orthorhombic Cr2BeS4 (Pnma, no. 62) was studied in HSE, where its volume equals 16 Å³ per atom. trigonal Mg2YbAs2 (P-3m1, no. 164) was studied in r²SCAN, where its volume equals 23 Å³ per atom. cubic Pd3LaO4 (Pm-3n, no. 223) (double counting: following, kelvin: 600) was studied in PBEsol+DMFT at 600 K, paramagnetic, where its charge gap of the paramagnetic DMFT solution equals 0.0 eV, its DFT+DMFT mass enhancement factor equals 1.4, its Sommerfeld coefficient γ per formula unit from DMFT equals 15.8 mJ/(mol K²), its max. long-lived local moment mz (DMFT, PM phase) equals 0.2 μ_B and its highest DMFT-calculated instantaneous local moment along the quantization axis equals 0.94 μ_B. CsCdScS3 (R3m) was studied in r²SCAN, where its volume equals 26 Å³ per atom. Within r²SCAN, CsLaSn (Pnma) is found to have a volume of 43 Å³ per atom. tetragonal DySeF (P4/nmm, no. 129) was studied in r²SCAN, where its D_calc equals 8.20 g/cm^3 and its E_compound − E_competing phases equals 26 meV per atom. hexagonal Pd3LaB2 (P6/mmm, no. 191) was studied in r²SCAN, where its volume equals 14 Å³ per atom. Within GGA-PBE, hexagonal AlUSi (P6/mmm, no. 191) is found to have a D_calc of 8.24 g/cm^3, an E_compound − E_competing phases of 177 meV per atom, an E_coh of 4.86 eV/atom and a N(EF) of 2.36 per eV per atom.